Computed values

formula; symmetry; case; functional; remark; energy of substitution [eV]
monoclinic ZrSnS₂Se₂; P2/m; phosphorus-for-selenium substitution, 1 out of 8; PET-OMat-S (machine-learned potential); doubtful: it includes the strain energy of another functional's geometry; 1.82